Computed values

1. CaGd4O7 (space group P-1), (01-1) surface: r2SCAN E_vac − E_VBM 5.64 eV
2. ScIn(BO3)2 (space group R-3), (10-14) slab: r2SCAN E_vac − E_VBM 7.07 eV
3. Zn2Sn3O8 (space group P63mc), (11-20) slab: r2SCAN E_vac − E_VBM 7.00 eV
4. ordered Hg0.5Cd0.5Te (space group P-4m2), (001) slab: r²SCAN+rVV10 E_vac − E_VBM 5.47 eV